First-principles data

HSE06 hybrid DFT predicts that gold substituting for platinum (AuPt) (site 1 of 3) in Na3Pt10Si5 (R32, rhombohedral) (1 in every 20 substituted) has a substitutional energy of 0.4 eV. GGA-PBEsol gives silicon substituting for carbon (SiC) in tetragonal YC2 (1 in every 16 substituted) (remark: doubtful: this method may have relaxed the cell to another structure than the given one) a substitutional energy of 1.1 eV. MACE-MPA-0 (machine-learned potential) predicts that nickel on a lattice site (NiSn) in gray tin (Sn) (1 in every 32 substituted) has a substitutional energy of 0.4 eV. GGA-PBEsol gives bismuth substituting for antimony (BiSb) in Hf4AlC2Sb (P-6m2, hexagonal) (1 in every 4 substituted) a substitutional energy of 0.7 eV.